Computed values

crystal; space group; system; theory; remark; result
YScInN3; #12; -; DFT (PBEsol); -; directionally averaged hole effective mass (harmonic mean) 0.569 m₀
Pb2HfNbO6; #123; at 5 GPa; MACE-MPA-0 (machine-learned potential); -; mean atomic volume 13.8 Å^3/atom
Tl2Na3Ag3Se4; #8; -; RPBE; doubtful: it includes the strain energy of another functional's geometry; enthalpy of formation -0.54 eV/atom
TaW2Mo2C5; #156; at 1.5 GPa; PW91; -; density of states within about 0.2 eV of the Fermi energy 0.285 states/eV per atom
GeSi3O8; #12; -; SevenNet-0 (machine-learned potential); -; wavenumber of the lowest-lying optical phonon at the Brillouin zone centre (negative if imaginary) 227.4 cm^-1
Ba2LaNbO6; #12; -1% biaxial strain in the (100) plane; PW91; -; average electron effective mass 0.76 m₀
NaY2CuS4; #63; +1.5% uniaxial strain along [001], other dimensions held; PBE0; -; calculated Eg 2.56 eV
MnFe; Pm-3m; +1.5% uniaxial strain along [111]; DFT-LDA; -; calculated Eg 0.00 eV